## tetragonal lead metastannate (P4mm), at the lattice parameters of PbTiO3
PBEsol results
me*: 0.31 m0

## cubic Cs2CdPbBr6 (Fm-3m), biaxial ε∥ = +1%, (001) plane
PBE results
me*: 0.27 m0

## rhombohedral Sc2GaAlO6 (R3)
PBE results
me*: 0.61 m0

## LiInO2 (I41/amd), -3% biaxial strain in the (001) plane
PBEsol results
me*: 0.27 m0

## rhombohedral GaInO3 (R3m)
RPBE results
remark: doubtful: it relaxed to a cell whose proportions differ from the given one's by over 8%
me*: 0.14 m0

## W3MoO12 (I4mm), +1.2% biaxial strain in the (001) plane
PBEsol results
remark: doubtful
me*: 0.23 m0

## tetragonal ZnLu2O4 (I4/mmm)
PBEsol results
me*: 0.33 m0

## tetragonal NaMnAs (P4/nmm), (110) biaxial strain, ε∥ = +2.4%, ε⊥ = 0
PBE results
remark: doubtful
me*: 1.76 m0

## orthorhombic LiGe2N3 (Cmc21)
LDA results
me*: 0.32 m0

## monoclinic LiAuI4 (P21/c), biaxial ε∥ = +0.5%, (001) plane
PBE+D3(BJ) results
me*: 0.51 m0

## RbAlPBr (Cc), +1% biaxial strain in the (100) plane
PBEsol results
me*: 0.29 m0

## monoclinic Sc3InGa2N6 (C2/c)
WC results
remark: doubtful
me*: 0.59 m0

## hexagonal YH2Cl (P6/mmm)
PBE results
me*: 0.66 m0

## TiGeSi2O8 (P3m1)
LDA results
me*: 3.59 m0

## monoclinic MgCdZnO3 (P21), biaxial ε∥ = +1.5%, (001) plane
vdW-DF-C09 results
me*: 0.20 m0

## orthorhombic tantalum(V) oxide (Pmmn), uniaxially strained by +3% along [001]
GLLB-SC results
me*: 0.68 m0